Calculated properties

We ran PBEsol on Si randomly substituted for Ti in cubic NTi (Fm$\bar{3}$m) (2.9 per 100 lattice sites, or 6% of the Ti sites) and found that its typical spacing from one silicon atom to the closest other silicon atom is 4.51 Å, its typical nearest-neighbor distance from Si to Ti is 2.98 Å, its typical nearest-neighbor distance from Si to N is 1.93 Å, its typical spacing from one titanium atom to the closest other titanium atom is 2.93 Å, its typical nearest-neighbor distance from Ti to N is 2.08 Å and its typical spacing from one nitrogen atom to the closest other nitrogen atom is 2.95 Å.
We ran PBEsol on randomly located silicon vacancy defects (V_Si) in cubic CoSi (P2$_{1}$3) (3.1 per 100 lattice sites, or 6% of the Si sites, begun with parallel moments) and found that its typical spacing from one silicon atom to the closest other silicon atom is 2.69 Å, its typical nearest-neighbor distance from Si to Co is 2.27 Å and its typical spacing from one cobalt atom to the closest other cobalt atom is 2.66 Å.
We ran PBEsol on Ni randomly substituted for Si in orthorhombic Ni$_{2}$Si (Pnma) (12.0 per 100 lattice sites, or 36% of the Si sites) (remark: a cell changed shape, which a film might not allow) and found that its typical spacing from one silicon atom to the closest other silicon atom is 2.83 Å, its typical nearest-neighbor distance from Si to Ni is 2.32 Å and its typical spacing from one nickel atom to the closest other nickel atom is 2.40 Å.
When randomly placed Si vacancies in NiSi (Pnma) (6.2 per 100 lattice sites, or 12% of the Si sites) is calculated with PBEsol (remark: many defects may have changed form on relaxing; a cell changed shape, which a film might not allow), the typical spacing from one silicon atom to the closest other silicon atom is 2.56 Å, the typical nearest-neighbor distance from Si to Ni is 2.25 Å and the typical spacing from one nickel atom to the closest other nickel atom is 2.61 Å.